{"compound": "CsCu3S2", "space_group": "C2/m", "system": "fixed TlCu3S2 cell", "method": "DFT (r2SCAN)", "remark": "without LO-TO splitting", "top optical phonon [cm⁻¹]": 337}
{"compound": "CdLaPt2Al2", "space_group": "P-3m1", "method": "DFT (r2SCAN)", "remark": "without LO-TO splitting", "top optical phonon [cm⁻¹]": 304}
{"compound": "MgHg2ZnTe4", "space_group": "R3m", "method": "DFT (PBEsol)", "remark": "without LO-TO splitting", "top optical phonon [cm⁻¹]": 258}
{"compound": "Ga3AlNAs3", "space_group": "Pm", "system": "(001) plane strained biaxially by +1%, remaining dimensions unchanged", "method": "DFT (r2SCAN)", "remark": "without LO-TO splitting", "top optical phonon [cm⁻¹]": 504}
{"compound": "Cu2CdZnO4", "space_group": "I-42m", "method": "PET-OMat-S (machine-learned potential)", "remark": "without LO-TO splitting", "top optical phonon [cm⁻¹]": 520}
{"compound": "SnGe5", "space_group": "P3m1", "method": "DFT (PBEsol)", "remark": "without LO-TO splitting", "top optical phonon [cm⁻¹]": 273}
{"compound": "SrZn2GaSi", "space_group": "I4mm", "method": "HISS", "remark": "without LO-TO splitting", "top optical phonon [cm⁻¹]": 323}
{"compound": "Rb2PbCd2Se4", "space_group": "C2/m", "method": "hybrid DFT (HSE06)", "remark": "without LO-TO splitting", "top optical phonon [cm⁻¹]": 199}